DFT results

Crystal; Symmetry; Case; Method; Remark; Result
monoclinic Ba4AgP; No. 10; -; PET-OMat-S (machine-learned potential); -; "G_H 4.54 GPa; aggregate Young's modulus Y (VRH) 11.98 GPa; Poisson's ratio (Hill) 0.320; polycrystalline longitudinal sound velocity 2.152 km s⁻¹; aggregate shear-wave velocity V_S 1.108 km s⁻¹; Debye temperature Θ_D from the average sound velocity 99.28 K"
hexagonal HfPdNiAl; No. 186; -; rSCAN; -; "density of electronic states g(E) within roughly 0.2 eV on either side of the Fermi level 0.556 states/eV per atom; relative energy vs. the P-3m1 polymorph 14.62 meV atom⁻¹"
CaS2C2O6H6; R-3; -; LC-ωPBE; -; theoretical minimum direct band gap 12.29 eV
cubic Rh2AgGe; No. 225; -; DFT (PBEsol); -; "C44 16.66 GPa; Poisson's ratio (Hill) 0.444; polycrystalline longitudinal sound velocity 4.632 km s⁻¹; aggregate shear-wave velocity V_S 1.472 km s⁻¹; Debye temperature Θ_D from the average sound velocity 205.2 K"
Ta2Nb3Ag; Cmmm; -; DFT (PBEsol); -; lowest zone-center optical phonon frequency (negative if imaginary) 85.48 cm-1
MoSe3; P6322; -; r2SCAN meta-GGA; -; cell volume per atom 23 A^3/atom
Co2P2O7; C2/m; -; HSE06 hybrid DFT; -; theoretical energy band gap 4.6 eV
tetragonal BaCaMnO4; No. 107; -; r2SCAN meta-GGA; doubtful; m_e* 0.41 mₑ
hexagonal PuGa2; No. 191; under biaxial strain of +2.25% in the (11-20) plane; r2SCAN meta-GGA; -; cell volume per atom 21 A^3/atom
orthorhombic ordered Hf0.5Zr0.5V3Ge2; No. 38; (001) in-plane biaxial strain of +2.4%, no out-of-plane cell relaxation; HSE06 hybrid DFT; -; "energy relative to the unstrained structure 20.43 meV atom⁻¹; average in-plane stress (tensile positive) 8.506 GPa"
trigonal BaPb2Te3; No. 164; under biaxial strain of -0.5% in the (0001) plane; HSE06 hybrid DFT; -; "unit-cell parameter a 4.705 angstrom; unit cell dimension c 11.66 angstrom; mass per unit volume 6.942 g/cm3; mean NN distance 3.313 angstrom; shortest bond length from Pb to its first coordination sphere 3.284 angstrom; distance from lead to the furthest atom in its first coordination sphere 3.285 angstrom"
NiAs-type SnAu; -; -; OFR2; -; "density of electronic states g(E) within roughly 0.2 eV on either side of the Fermi level 0.322 states/eV per atom; average band velocity magnitude at E_F 11.37 10⁵ m/s"